{"compound": "the gas-phase dissociative ionization e⁻ + OEt → C2H5⁺ + O + 2 e⁻", "system": "parent molecule: ethoxyl radical", "method": "CCSD(T)//ωB97X-D3(BJ)", "remark": "not checked against measurements; a structure keeps a stray imaginary mode", "reaction threshold energy from thermochemistry at 0 K [eV]": 11.97}
{"compound": "dissociative ionization of gaseous SiHFCl2 into SiFCl2 + H⁺ + 2 e⁻ by electron impact", "method": "r2SCAN-D4//ωB97X-D3(BJ)", "remark": "not checked against measurements", "reaction threshold energy from thermochemistry at 0 K [eV]": 17.40}
{"compound": "the gas-phase dissociative ionization e⁻ + O3 → O2 + O⁺ + 2 e⁻", "system": "parent molecule: ozone", "method": "PBE0-D3(BJ)//ωB97X-D3(BJ)", "remark": "the double hybrid and the other functionals disagree", "reaction threshold energy from thermochemistry at 0 K [eV]": 14.52}
{"compound": "gas-phase electron-impact dissociative ionization Te(CF3)Cl + e⁻ → CF3⁺ + TeCl + 2e⁻", "method": "CCSD(T)//ωB97X-D3(BJ)", "remark": "not checked against measurements", "reaction threshold energy from thermochemistry at 0 K [eV]": 11.11}
{"compound": "the gas-phase dissociative ionization e⁻ + GeBr2I → GeBrI + Br⁺ + 2 e⁻", "method": "ωB97M-V//ωB97X-D3(BJ)", "remark": "not checked against measurements", "reaction threshold energy from thermochemistry at 0 K [eV]": 13.19}
{"compound": "gas-phase dissociative ionization e⁻ + MgCp(SH) → Mg(SH)⁺ + Cp + 2 e⁻", "method": "PBE0-D3(BJ)//ωB97X-D3(BJ)", "remark": "not checked against measurements", "reaction threshold energy from thermochemistry at 0 K [eV]": 10.82}
{"compound": "gas-phase dissociative electron attachment e⁻ + GeMeBr → GeBr + CH3⁻", "method": "ωB97M-V//ωB97X-D3(BJ)", "remark": "not checked against measurements", "reaction threshold energy from thermochemistry at 0 K [eV]": 2.63}
{"compound": "the gas-phase dissociative ionization e⁻ + CaF → Ca⁺ + F + 2 e⁻", "method": "ωB97M-V//ωB97X-D3(BJ)", "remark": "not checked against measurements", "reaction threshold energy from thermochemistry at 0 K [eV]": 11.50}
{"compound": "electron-impact cracking of S(O)H2 gas to H2S⁺ + O + 2e⁻", "method": "CCSD(T)//ωB97X-D3(BJ)", "remark": "not checked against measurements", "reaction threshold energy from thermochemistry at 0 K [eV]": 13.07}
{"compound": "gas-phase DEA pathway from GeH3(CF3) to the fragment anion CF3⁻ and its neutral counterpart GeH3", "method": "CCSD(T)//ωB97X-D3(BJ)", "remark": "not checked against measurements", "reaction threshold energy from thermochemistry at 0 K [eV]": 1.54}
{"compound": "electron-attachment-induced cleavage of vapor-phase TeO3 into neutral TeO2 and the atomic oxygen anion", "method": "CCSD(T)//ωB97X-D3(BJ)", "remark": "not checked against measurements", "reaction threshold energy from thermochemistry at 0 K [eV]": 0.52}
{"compound": "electron-impact ion-pair formation from gas-phase Pt(OH)2 yielding Pt(OH)⁺ and OH⁻", "method": "PBE0-D3(BJ)//ωB97X-D3(BJ)", "remark": "not checked against measurements; a ground state's spin is unsure", "reaction threshold energy from thermochemistry at 0 K [eV]": 11.08}
{"compound": "the gas-phase dissociative electron attachment e⁻ + ZnMe(dmp) → ZnMe + dmp⁻", "system": "dmp: 3-dimethylaminopropyl", "method": "B2GP-PLYP-D3(BJ)//ωB97X-D3(BJ)", "remark": "not checked against measurements", "reaction threshold energy from thermochemistry at 0 K [eV]": 3.37}
{"compound": "gas-phase dissociative ionization e⁻ + ZnMe(nBu) → Zn(nBu)⁺ + CH3 + 2 e⁻", "method": "r2SCAN-D4//ωB97X-D3(BJ)", "remark": "not checked against measurements", "reaction threshold energy from thermochemistry at 0 K [eV]": 9.70}
{"compound": "electron-induced ion-pair dissociation of gaseous TiCl3(O2CH) into the TiCl3⁻ anion and a rearranged O2CH⁺ cation", "method": "PBE0-D3(BJ)//ωB97X-D3(BJ)", "remark": "not checked against measurements", "reaction threshold energy from thermochemistry at 0 K [eV]": 9.42}
{"compound": "electron-impact cracking of GaF(OH) gas to Ga(OH)⁺ + F + 2e⁻", "method": "CCSD(T)//ωB97X-D3(BJ)", "remark": "not checked against measurements", "reaction threshold energy from thermochemistry at 0 K [eV]": 12.86}